{"formula": "intermetallic Ta3NbPt", "sg": "#11", "xc": "r2SCAN", "electrons per atom (filled shells, Ta 5d)": 4.0, "band centre from the Fermi level (filled shells, Ta 5d) [eV]": -2.20, "electrons per atom (filled shells, Nb 4d)": 4.3, "band centre from the Fermi level (filled shells, Nb 4d) [eV]": -1.91, "electrons per atom (filled shells, Pt 5d)": 8.8, "band centre from the Fermi level (filled shells, Pt 5d) [eV]": -4.20}
{"formula": "intermetallic RhPtSn2", "sg": "#26", "xc": "r2SCAN", "electrons per atom (filled shells, Sn 5p)": 2.5, "band centre from the Fermi level (filled shells, Sn 5p) [eV]": -3.64}
{"formula": "ScRh6Sb4", "sg": "P-6m2", "xc": "r2SCAN", "electrons per atom (filled shells, Sb 5p)": 3.3, "band centre from the Fermi level (filled shells, Sb 5p) [eV]": -4.58}
{"formula": "GdNiGe2", "sg": "Cmcm", "xc": "r2SCAN", "electrons per atom (filled shells, Ge 4s)": 1.4, "band centre from the Fermi level (filled shells, Ge 4s) [eV]": -9.20, "electrons per atom (filled shells, Ge 4p)": 2.9, "band centre from the Fermi level (filled shells, Ge 4p) [eV]": -3.56}